Computed values

r2SCAN+rVV10 gives an F atom (bonded to 3 Ta of the surface; one of 2 alike) of reacted MoF6 (split into F4Mo (on Ta) and 2 × F (on Ta)) on pristine Ta(110) (coverage 0.81 per nm²) (remark: other products may be lower) a closest F–Ta contact distance to the surface of 2.13 Å, a length of the longest bond from fluorine to surface tantalum of 2.37 Å and a vertical distance above the highest heavy atom of the adsorbate-free surface of 1.4 Å.